Simulation summary

Compound	Case	Method	Remark	Result
V_O with NH added, near the amorphous Al₂O₃/amorphous InGaZnO₄ interface	0.7 Å into the amorphous InGaZnO4 from interface 2	TASK	one site in one model; a metastable level in HSE06; the glass itself may hold the carrier; the passivant doesn't stay bonded at the defect; includes a wider rearrangement of the stack; an unsure charge correction; the same calculation in HSE06 missed its lab check	Fermi level above the amorphous InGaZnO₄ VBM at which charge states +6 and +4 have equal formation energy 0.31 eV
C_O point defect close to the interface of amorphous SiO₂ on amorphous InGaZnO₄	1.7 Å into the amorphous InGaZnO4 from interface 1	TASK	one site in one model; the glass itself may hold the carrier; includes a wider rearrangement of the stack; an unsure charge correction; the same calculation in HSE06 missed its lab check	Fermi level above the amorphous InGaZnO₄ VBM at which charge states +4 and +2 have equal formation energy 2.13 eV